r²SCAN+SOC gives C10H28N32O8 (space group P-1, #2) a SOC-induced valence-band spin splitting of 0.00 meV, a spin-splitting parameter α of the valence band of 0.00 eV Å, a conduction-band spin splitting Δ_c of 0.00 meV and a k-linear conduction-band spin-splitting coefficient of 0.00 eV Å.
r²SCAN+SOC predicts that C20H36BrCuN4 (space group I-4m2, #119) has a SOC-induced valence-band spin splitting of 1 meV and a conduction-band spin splitting Δ_c of 0.00 meV.
r²SCAN+SOC predicts that Ac2TcO5 (space group I4/m) has a SOC-induced valence-band spin splitting of 0.00 meV, a spin-splitting parameter α of the valence band of 0.00 eV Å, a conduction-band spin splitting Δ_c of 0.00 meV and a k-linear conduction-band spin-splitting coefficient of 0.00 eV Å.
r²SCAN+SOC gives Sr2LaSbO6 (space group P21/c, #14) a SOC-induced valence-band spin splitting of 0.00 meV, a spin-splitting parameter α of the valence band of 0.00 eV Å, a conduction-band spin splitting Δ_c of 0.00 meV and a k-linear conduction-band spin-splitting coefficient of 0.00 eV Å.